Compound, Symmetry, Case, Method, Remark, Result
SnO2 (P42/mnm) with Cl on 3.12% of the O sites (1.7×10²¹ cm⁻³), -, "periodic array of neutral dopants, at the undoped r2SCAN lattice, site symmetry mm2, no spin-orbit coupling", TASK on r²SCAN geometries, "not checked against measurements; another form is close in energy, and other methods may prefer it", penetration of the Fermi level into the conduction band of the impurity-free host with as many electrons in a uniform positive background 1.505 eV
α-cristobalite SiO2(101) with 4.9 single Si-OH groups per nm², -, "reaction O-ZrCl3* + H2O + H2O → O-ZrCl2(OH)* + HCl + H2O (co-reactant's ligand exchange; following O-H* + ZrCl4 → O-ZrCl3* + HCl; the grafted Zr is bonded to one O and one OH of the surface), 1.63 nm² cell", rev-vdW-DF2//r²SCAN+rVV10, not checked against measurements, "coadsorption energy Eco-ads of both molecules before they react, negative if bound -1.71 eV; energy change on going from the separated reactants to the separated products 0.23 eV; ΔE_rxn from the separated reactants to the adsorbed products, prior to desorption -0.69 eV; combined desorption energy of both gas-phase products 0.92 eV"
pristine Mo(110), -, "reaction Ru(EtCp)2 → Ru(EtCp)* + EtCp* (Ru(EtCp)2 = bis(ethylcyclopentadienyl)ruthenium) at a full inhibitor layer of bis(dimethylamino)dimethylsilane (bound by SiMe2(NMe2)2 → SiC6H17N2* + ½ H2; 2.0 per nm²), 1.54 nm² cell", rev-vdW-DF2//r²SCAN+rVV10, "not checked against measurements; the inhibitors move aside, over an unknown barrier", ΔEr for forming the adsorbed products from the non-interacting reactants -0.12 eV
1 ML H(fcc)/Ru(0001), -, "C atom (bonded to 3 H and N; one of 8 alike) of intact adsorbed Hf(NMe2)4, coverage 0.99 per nm²", r²SCAN on r²SCAN+rVV10 geometries, "partly dissociated, with a bond stretched by over 18%; a bond of the surface opens", "ground-state partial charge on C from Bader analysis 0.42 e; final-state Bader charge of C, including the core-hole charge -0.75 e; Bader electron gain ΔN of the adsorbate in response to core ionization (overestimates the transferred charge) 0.48; max–min spread in initial-state C 1s chemical shifts among like atoms 0.43 eV"
(001)-oriented polar orthorhombic Hf0.5Zr0.5O2 (space group Pca2_1) between short-circuited (111)-oriented molybdenum electrodes, -, "8 cation planes thick, ordered alloy, bcc Mo strained to fit the film, abrupt single-domain model, polarization counted from cubic fluorite, at the interface that the polarization points away from", r²SCAN+rVV10, not checked against measurements; the electrode is strained by up to 6.3%; an electrode reconstructed, density of atomic contacts across the interface between film-side Zr and electrode-side Mo 8.8 per nm²; minimum distance between Zr in the film and Mo in the electrode 3.47 Å; average Zr(film)–Mo(electrode) contact distance 3.64 Å
F on N's site in free-standing monolayer h-BN, -, -, rev-vdW-DF2, the conduction band edge is a weakly bound state; such values missed their lab check, (2+/1+) double donor level below the conduction band 5.11 eV; (1+/0) donor level below the conduction band 5.03 eV; (0/1-) acceptor level below the conduction band -0.14 eV
splitting of a free WS2 molecule into neutral WS and S fragments, -, -, B2GP-PLYP-D3(BJ)//ωB97X-D3(BJ), not checked against measurements; a ground state's spin is unsure; spin-contaminated, bond dissociation energy at 0 K 5.36 eV
amorphous indium-zinc oxide (1:3 In:Zn), -, "O atom (bonded to 2 In and 2 Zn; 2.96 Å from the defect) at interstitial H (charge -1; as H on metal; nearest metals Zn at 1.6 Å, Zn at 1.9 Å, In at 2.9 Å, Zn at 3.0 Å and Zn at 3.0 Å)", r2SCAN, "not checked against measurements; a learned potential made the glass; usually not the lowest form at this charge; without the cell's charged background, about 0.2 eV higher per unit of positive charge; with the core hole its sign may differ", initial-state ΔBE(O 1s) vs. the O mean in the defect-free film 0.15 eV; defect-induced initial-state shift in the O 1s binding energy of the same atom -0.02 eV
Ag, Fm-3m, "impurity-diffusion jump of one cobalt atom into a neighboring silver vacancy, 2.9 Å jump with fractional vector 0, 0.5, 0.5", PBEsol + a wind-force scattering model, "the same calculation in r2SCAN missed its lab check; rough, as its electronic state may switch along the path; the functionals differ widely", "wind effective valence times resistivity, K, with the current parallel to the atomic jump (negative sign for a wind force along the electron flow) -361 uOhm cm"
bare W(110), -, "C atom (in C8H22MoN4; bonded to 3 H and N; one of 5 alike) of reacted Mo(NMe2)4 (split into C8H22MoN4 (on W) and 2 × H (on W)), coverage 0.88 per nm²", RPBE ΔSCF on r²SCAN+rVV10 geometries, "its lab check passed, but had no case like this; other products may be lower", "EB(C 1s) (EF = 0, calibrated to one experimental line) 285.15 eV"
"surface of amorphous Al2O3, initially clean, on which O atoms at an areal density of 0.9 nm⁻² have each been replaced with 2 F", -, 1.11 nm² cell, HSE06//r²SCAN+rVV10, "a rebuilt layer, which a real surface needn't reach; one patch of a glass that a learned potential made; the slab may be too thin", "valence band maximum of the slab's upper half relative to vacuum -7.88 eV; lowest empty level of the top half of the slab, measured from vacuum -2.46 eV"
gas-phase dissociation Si(CH2Ph)F3⁻ → SiF3 + CH2Ph⁻, -, -, ωB97M-V//ωB97X-D3(BJ), not checked against measurements; the ion is at best metastable, energy of dissociation at 0 K 2.33 eV
amorphous indium gallium zinc oxide with an atomic ratio of In:Ga:Zn = 1:1:4, -, "Zn atom (bonded to 4 O at 1.89 to 2.13 Å), defect-free, quenched sample 1", LAK on r²SCAN geometries, "such values missed their lab check; a learned potential made the glass; the sign means little, as η is near 1", ⁶⁷Zn quadrupole coupling constant (C_Q) -24.1 MHz
H adatom on the Al-terminated (110) surface of Al3Ti, -, -, r²SCAN+rVV10//rev-vdW-DF2, the same calculation in rev-vdW-DF2 missed its lab check, ΔEf (vs. H2(g)) -0.18 eV
a free-standing (-111) film of 5 cation layers cut from monoclinic (P21/c) HfO2, -, "at +3% biaxial strain, bare", r²SCAN on r²SCAN+rVV10 geometries, not checked against measurements, "surface energy γ (mean of both faces, relative to the equally strained crystal) 1.38 J m⁻²; energy relative to the unstrained bulk monoclinic (P21/c) phase 462.3 meV per cation; energy of the corresponding bulk at the same strain with respect to unstrained monoclinic (P21/c) bulk 63.1 meV per cation; magnitude of the vacuum-level step across the film 0.00 eV"
interstitial hydrogen in amorphous indium gallium zinc oxide (In:Ga:Zn = 1:4:1), -, mean over sites, HSE06, a learned potential made the glass; not checked against measurements; in r2SCAN it would probably ionise first at some sites, "lowest barrier for a single H hop between metal atoms, charge state -1 0.90 eV"